First-principles data

## triclinic Sr2(HSO4)2(SO4) in P-1
r2SCAN+rVV10 results
net spin moment: 0.0 μB per atom

## cubic Ti3CrC4 in Pm-3m
r²SCAN results
net spin moment: 0.0 μB per atom

## LiNi2CrO4 in Imma
r2SCAN+U results
net spin moment: 0.9 μB per atom

## tetragonal CaMnSn in P4/nmm
PBE results
net spin moment: 0.0 μB per atom

## FeWCl6 in P1
r2SCAN+U+rVV10 results
net spin moment: 0.0 μB per atom

## monoclinic Cs4Au2O in C2/m
r²SCAN results
net spin moment: 0.0 μB per atom

## rhombohedral Li4Ni2Pt3Ge in R-3m
r²SCAN results
net spin moment: 0.0 μB per atom

## Ni3O4 in I4/mmm
r2SCAN+U results
remark: the magnetic order is undecided
net spin moment: 0.6 μB per atom

## CePt5Pb in R-3
r²SCAN results
net spin moment: 0.0 μB per atom

## monoclinic KV(SO4)2 in C2/m
r²SCAN results
remark: the magnetic order is undecided
net spin moment: 0.2 μB per atom

## tetragonal AlNbO4 in P-42_1m
r²SCAN results
net spin moment: 0.0 μB per atom

## orthorhombic SrSi2 in Cmmm
r²SCAN results
net spin moment: 0.0 μB per atom